Computed values

| compound | case | functional | remark | thermochemical onset at 0 K [eV] |
|---|---|---|---|---|
| gas-phase dissociative electron attachment e⁻ + HfMe4 → HfMe3⁻ + CH3 | - | ωB97M-V//ωB97X-D3(BJ) | not checked against measurements | 3.16 |
| the gas-phase dissociative ionization e⁻ + GaH2Et → GaHEt + H⁺ + 2 e⁻ | - | r²SCAN-D4//ωB97X-D3(BJ) | not checked against measurements | 16.90 |
| dissociative electron attachment to gas-phase NiF<sub>2</sub> yielding F⁻ and NiF | - | B2GP-PLYP-D3(BJ)//ωB97X-D3(BJ) | not checked against measurements | 1.34 |
| the gas-phase dissociative electron attachment e⁻ + SnMe(OH)2 → SnMe(OH)⁻ + OH | - | PBE0-D3(BJ)//ωB97X-D3(BJ) | not checked against measurements | 1.75 |
| gas-phase dissociative electron attachment e⁻ + BuPO3H2 → CH3CH2CH2CH2P(O)OH + OH⁻ | parent molecule: butylphosphonic acid | ωB97M-V//ωB97X-D3(BJ) | not checked against measurements | 3.41 |
| gas-phase ion-pair formation e⁻ + GaMe2(SiMe3) → GaMe(SiMe3)⁺ + CH3⁻ + e⁻ | - | PBE0-D3(BJ)//ωB97X-D3(BJ) | not checked against measurements | 8.53 |
| gas-phase dissociative ionization e⁻ + HfCp2Cl2 → HfCp2Cl⁺ + Cl + 2 e⁻ | - | B2GP-PLYP-D3(BJ)//ωB97X-D3(BJ) | not checked against measurements | 10.58 |
| the gas-phase dissociative electron attachment e⁻ + CuH(hfac) → CuH⁻ + hfac | hfac: hexafluoroacetylacetonato | ωB97M-V//ωB97X-D3(BJ) | not checked against measurements | 2.40 |
| ion-pair production in the gas phase (e + AlH(OH) → AlH⁺ + OH⁻ + e) | - | ωB97M-V//ωB97X-D3(BJ) | not checked against measurements | 10.36 |
| dissociative electron attachment to gas-phase CClBr<sub>2</sub>I yielding Cl⁻ and CBr<sub>2</sub>I | - | B2GP-PLYP-D3(BJ)//ωB97X-D3(BJ) | not checked against measurements | -0.69 |
| the gas-phase dissociative ionization e⁻ + BH(OiPr) → B(OiPr)⁺ + H + 2 e⁻ | - | ωB97M-V//ωB97X-D3(BJ) | not checked against measurements | 10.87 |
| the gas-phase dissociative electron attachment e⁻ + CoHF → CoF⁻ + H | - | B2GP-PLYP-D3(BJ)//ωB97X-D3(BJ) | not checked against measurements | 1.50 |
| the gas-phase dissociative electron attachment e⁻ + ZrH2F → ZrH2 + F⁻ | - | ωB97M-V//ωB97X-D3(BJ) | not checked against measurements | 3.60 |
| the gas-phase dissociative ionization e⁻ + Ta(O)H → TaO⁺ + H + 2 e⁻ | - | B2GP-PLYP-D3(BJ)//ωB97X-D3(BJ) | not checked against measurements; a ground state's spin is unsure | 10.28 |
| gas-phase dissociative ionization e⁻ + GaH2(OEt) → GaH2 + OEt⁺ (rearranged) + 2 e⁻ | - | B2GP-PLYP-D3(BJ)//ωB97X-D3(BJ) | not checked against measurements | 10.37 |
| electron-induced heterolytic cleavage AsF<sub>2</sub>Br → AsF<sub>2</sub>⁺ + Br⁻ in the gas phase | - | PBE0-D3(BJ)//ωB97X-D3(BJ) | not checked against measurements | 8.78 |
| dissociative attachment of a free electron to PtI<sub>2</sub> (gas phase, products PtI⁻ and I) | - | ωB97M-V//ωB97X-D3(BJ) | not checked against measurements | 0.08 |
| electron-induced heterolytic cleavage SnBr<sub>3</sub>I → SnBr<sub>2</sub>I⁺ + Br⁻ in the gas phase | - | ωB97M-V//ωB97X-D3(BJ) | not checked against measurements | 7.69 |
| gas-phase DEA channel W(CO)<sub>4</sub>(PF<sub>3</sub>) + e⁻ → W(CO)<sub>3</sub>(PF<sub>3</sub>)⁻ + CO | - | B2GP-PLYP-D3(BJ)//ωB97X-D3(BJ) | not checked against measurements | -0.10 |
| gas-phase dissociative electron attachment e⁻ + GeMe2(NH2) → GeMe(NH2) + CH3⁻ | - | ωB97M-V//ωB97X-D3(BJ) | not checked against measurements | 1.38 |
| the gas-phase dissociative electron attachment e⁻ + HfF2(NMe2)2 → HfF2(NMe2) + NMe2⁻ | - | PBE0-D3(BJ)//ωB97X-D3(BJ) | not checked against measurements | 3.47 |
| gas-phase dissociative ionization e⁻ + AlMe2(CF3) → AlMe2 + CF3⁺ + 2 e⁻ | - | PBE0-D3(BJ)//ωB97X-D3(BJ) | not checked against measurements | 12.40 |
| gas-phase dissociative electron attachment e⁻ + SnMe3Br → SnMe2Br + CH3⁻ | - | CCSD(T)//ωB97X-D3(BJ) | not checked against measurements | 2.91 |
| gas-phase DEA channel Ge(SH)<sub>4</sub> + e⁻ → Ge(SH)<sub>3</sub>⁻ + SH | - | r²SCAN-D4//ωB97X-D3(BJ) | not checked against measurements | 0.21 |
| the gas-phase dissociative ionization e⁻ + RuOF → RuO⁺ + F + 2 e⁻ | - | PBE0-D3(BJ)//ωB97X-D3(BJ) | not checked against measurements; a ground state's spin is unsure | 13.22 |
| gas-phase dissociative electron attachment e⁻ + SiCpF3 → SiCpF2 + F⁻ | - | PBE0-D3(BJ)//ωB97X-D3(BJ) | not checked against measurements | 3.47 |
| OsBr<sub>2</sub>⁺ + Br + 2e⁻ channel in electron ionization of gaseous OsBr<sub>3</sub> | - | PBE0-D3(BJ)//ωB97X-D3(BJ) | not checked against measurements | 11.54 |
| ion-pair production in the gas phase (e + TaO<sub>2</sub>(OH) → TaO<sub>2</sub>⁺ + OH⁻ + e) | - | ωB97M-V//ωB97X-D3(BJ) | not checked against measurements | 11.91 |
| gas-phase dissociative ionization e⁻ + Ir(allyl)(CO)2 → Ir(CO)2 + allyl⁺ + 2 e⁻ | - | B2GP-PLYP-D3(BJ)//ωB97X-D3(BJ) | not checked against measurements | 11.63 |
| gas-phase dissociative electron attachment e⁻ + tBu → Me2C=CH2 + H⁻ | parent molecule: tert-butyl radical | PBE0-D3(BJ)//ωB97X-D3(BJ) | not checked against measurements | 1.07 |
| the gas-phase dissociative ionization e⁻ + WF5(SMe) → WF5 + SMe⁺ + 2 e⁻ | - | PBE0-D3(BJ)//ωB97X-D3(BJ) | not checked against measurements | 11.45 |
| gas-phase dissociative ionization e⁻ + Ru(allyl)Cl(CO)2 → Ru(allyl)Cl(CO) + CO⁺ + 2 e⁻ | - | PBE0-D3(BJ)//ωB97X-D3(BJ) | not checked against measurements | 15.21 |